{"formula": "adsorbed Al(CH3)2 on the aluminum-terminated (100) surface of RuAl already bearing 1.9 PF3 per square nanometer", "case": "in-plane cell area 1.07 nm²", "xc": "rev-vdW-DF2", "minimum adsorbate–surface Al–Ru distance [Å]": 2.48, "nearest-neighbor distance from adsorbate Al to surface Al [Å]": 2.59, "minimum adsorbate–surface C–Al distance [Å]": 2.23, "r_max(Al–C), adsorbate-internal bonds [Å]": 2.12, "r_max(C–H), adsorbate-internal bonds [Å]": 1.11}